ωB97M-V//r2SCAN+rVV10 run on amorphous HfO2 with 6.7 OH per nm², reaction O-H* + HfCp2Cl2 → O-Hf(C5H5)Cl2* + CpH (HfCp2Cl2 = dichlorobis(cyclopentadienyl)hafnium) at a full inhibitor layer of (dimethylamino)trimethylsilane (bound by SiMe3(NMe2) + H* → SiC3H9* + C2H7N; 2.5 per nm²), less one molecule per cell,, 1.19 nm² cell (remark: not checked against measurements; from a constrained structure, not a true saddle; one patch of a glass that a learned potential made) finished: TS energy relative to separated reactants = 1.24 eV, ETS − EIS, with the adsorbed state as initial state (IS) = 2.48 eV, ΔETS, inhibited minus uninhibited surface, each at its best site = 1.90 eV
r2SCAN+rVV10 run on amorphous SiO2 with 4.1 OH per nm², reaction O-[C4H12NSi]* + Zr(NMe2)4 → O-Zr(NMe2)3* + [C4H12NSi]NMe2 (Zr(NMe2)4 = tetrakis(dimethylamido)zirconium) at a full inhibitor layer of bis(dimethylamino)dimethylsilane (bound by SiMe2(NMe2)2 + H* → SiC4H12N* + C2H7N; 2.1 per nm²), 1.45 nm² cell (remark: not checked against measurements; an unconfirmed saddle; one patch of a glass that a learned potential made; the slab has a lower form) finished: TS energy relative to separated reactants = 1.12 eV, ETS − EIS, with the adsorbed state as initial state (IS) = 1.85 eV